Computed values

r2SCAN+rVV10 run on bilayer of HfSSe (S-Hf-Se from the bottom) in AbC BcA stacking, sites labeled bottom to top, uppercase for anions and lowercase for cations (remark: not checked against measurements) finished: Ev(Γ) vs. top-surface vacuum level = -6.151 eV, contribution of layer 1 from the bottom to the valence band maximum = 11 %, contribution of layer 2 from the bottom to the valence band maximum = 89 %, energy of the conduction band bottom at M with the top-side vacuum level set to zero = -5.159 eV, CBM weight on layer 1 from the bottom = 65 %, CBM weight on layer 2 from the bottom = 35 %